Compound; Space group; Case; Functional; Remark; Result
Cu3Zn; Pm-3m; Au substituting for Cu, 1 in 24; DFT (r2SCAN); -; energy of substitution -0.13 eV
molybdenum(IV) oxide; Fm-3m; P replacing O, 1 in 32; r2SCAN-L; -; "total magnetization of the cell 31 μ_B; maximum site-projected spin moment 1.778 μ_B"
Hg2Zn3S4Se; Cm; (010) surface, 7.9 Å film; vdW-DF-cx; -; E_vac − E_VBM 5.68 eV
niobium(IV) sulfide; R3m; isolated sheet, 1 layer; r2SCAN+D3(BJ); -; WF 5.42 eV
LaPdP; P63/mmc; Pt substituting for Pd, 1 in 8; MACE-MPA-0 (machine-learned potential); -; energy of substitution -0.28 eV
TiVO3; R-3; Co replacing Ti, 1 in 8; DFT (PBEsol); doubtful; "total magnetization of the cell 0.458 μ_B; maximum site-projected spin moment 1.513 μ_B"
La2Sc2Ge2N; I4/mmm; (100)-oriented surface, 6.5 Å film; hybrid DFT (HSE06); -; WF 3.17 eV
TaMoN; P4/nmm; Sb substituting for Mo, 1 in 8; r2SCAN-L; doubtful: it includes the strain energy of another functional's geometry; energy of substitution 2.86 eV